[GGA-PBEsol] FeIr₇ [#225]: lattice constant a = 7.608 Å
[LDA] CN₄SiSr₂ [#12], Sb dopant on a Si site (Sb(Si)), 1 in 4: net spin moment of the cell = 0.996 μB, largest spin moment on one atom = 0.207 μB
[HSE] Al₃Cu₄N₄ScSr₄ [#107]: density of states within about 0.4 eV of the Fermi level = 0.189 states/eV per atom, energy of mixing from SrCuAlN and SrCuScN in the P4/nmm structure = 3.784 meV/atom
[HSE] AgCrF₂Te [#10], S dopant on a F site (S(F)), 1 in 12 (remark: doubtful: it includes the strain energy of another functional's geometry): substitution energy = 4.07 eV
[r²SCAN] AgCuIn₂S₃Te [#8]: mean distance from S to its 4 nearest neighbours = 2.473 Å, mean distance from Te to its 4 nearest neighbours = 2.731 Å
[PET-MAD-S 1.6 (machine-learned potential)] Al₇Ba₂Ge [#115], Pb dopant on an Al site (Pb(Al)) (site 3 of 5), 1 in 28: substitution energy = 0.14 eV
[B3PW91] Cl₆Rb₂Re [#225] (remark: not the ground state; doubtful: a hybrid seldom loses a moment, so this one has probably kept a false state from its start): computed widest gap near the Fermi level = 0.994 eV, computed gap between filled and empty levels = 0.994 eV, largest spin moment on one atom = 0.000 μB
[r²SCAN] AgAl₂AuSTe₃ [#1] (remark: doubtful: it includes the strain energy of another functional's geometry): energy of mixing from Ag2Al2STe3 and Au2Al2STe3 in the P1 structure = 11.15 meV/atom
[rMS-RPBEl] Ni₂PdTi₃ [#123], (110) face, 7.9 Å film: computed band gap = 0.00 eV
[HISS] CoH₆LiNa₂ [#164], (112̄0) face, 7.5 Å film: electron affinity = 2.26 eV
[r2SCANh] stannite Cu₂GeS₄Zn [#121], W dopant on a Zn site (W(Zn)), 1 in 4 (remark: doubtful: the moment doesn't fit the electron count, so bands are partly filled on this k-mesh): computed gap between filled and empty levels = 0.000 eV, net spin moment of the cell = 1.5 μB, largest spin moment on one atom = 1.023 μB
[PET-MAD-S 1.6+D3(BJ) (machine-learned potential)] FrH₃K₂ [#164]: elastic constant C44 = 12.11 GPa, Poisson's ratio (Hill average) = 0.224, longitudinal speed of sound in a polycrystal = 3.018 km/s, transverse speed of sound in a polycrystal = 1.800 km/s, elastic Debye temperature = 199.9 K
[r²SCAN] Al₂RhZr [#123]: lattice constant a = 3.015 Å, lattice constant c = 7.076 Å
[PET-MAD-S 1.6 (machine-learned potential)] CdTe₂Zn [#5], In dopant on a Cd site (In(Cd)) (site 2 of 3), 1 in 9: substitution energy = 0.40 eV
[r²SCAN] Pt₂ScZn [#139], neutral Sc-on-Pt antisite (Sc(Pt)), 32-atom cell: mean outward shift of the defect site's first shell of neighbours = 0.035 Å, largest shift of a host atom = 0.115 Å
[r2SCAN+SOC] CuGaHfPd [#216], Mo dopant on a Hf site (Mo(Hf)), 1 in 8: substitution energy = 2.27 eV
[HSE] Al₃AuPt₂Zr₃ [#157], neutral Au-on-Al antisite (Au(Al)), 54-atom cell, from the pure elements (remark: doubtful: it includes the strain energy of another functional's geometry): formation energy = 0.67 eV
[LDA] Ag₃AsS₄ [#31], Se dopant on a S site (Se(S)) (site 1 of 3), 1 in 16: computed gap between filled and empty levels = 0.191 eV
[HISS+SOC] As₂Sr₃ [#71], (100) face, 9.1 Å film: ionization energy = 3.03 eV
[r²SCAN] AlLiPdZr [#216]: lattice constant a = 6.339 Å
[rVV10] AlGa₇Se₆Te₂ [#156], Cd dopant on a Ga site (Cd(Ga)) (site 3 of 7), 1 in 28: substitution energy = 0.79 eV
[HSE] AgCu₃ [#123], neutral missing Ag atom (V(Ag)), 32-atom cell, Cu-rich (remark: doubtful: it includes the strain energy of another functional's geometry): formation energy = 0.85 eV
[LDA] CoGe₂Hf₃ [#62], (100) face, 15.8 Å film: work function = 4.42 eV
[HSE] Br₃K [#166]: formation energy = -1.01 eV per atom